## Ti-Rh-Cu compound TiRhCu (I4mm, No. 107), (110) slab, 11.1-Å-thick slab
HSE results
remark: doubtful: it includes the strain energy of another functional's geometry
E_surf: 2.01 J/m2

## Cu-Zn compound Cu2Zn3 (Fdd2, No. 43), (010) slab, 9.2-Å-thick slab
HSE results
work function: 4.32 eV

## calcium tantalum nitride CaTaN2 (R-3m, No. 166), (10-10) slab, 5.4-Å-thick slab
r²SCAN+SOC results
calculated electronic band gap: 0.00 eV

## Li2MnTeO6 (C2), (100) surface, 9.5 Å film
HISS results
remark: doubtful: it includes the strain energy of another functional's geometry
E_surf: 1.27 J/m2

## Cr2Se2ClI (Pmm2), sheet, 2 layers
r²SCAN+rVV10 results
highest spin magnetic moment among all atomic sites: 3.018 Bohr magnetons

## iron germanide Fe3Ge (Pm-3m, No. 221), point defect Cu_Ge, substitution level 1/8
SOGGA results
remark: doubtful
cell spin magnetic moment: 53.43 Bohr magnetons

## ordered PbS0.5Te0.5 (11-20) surface (R3m, No. 160), 8.5-Å-thick slab
HSE results
calculated minimum direct band gap: 1.971 eV

## zinc chromium aluminum selenide Zn2Cr3AlSe8 (R-3m, No. 166)
PBEsol+DMFT results
largest local d moment surviving at long times in the paramagnet: 3.239 Bohr magnetons
largest unscreened (instantaneous) d-shell local moment: 3.435 Bohr magnetons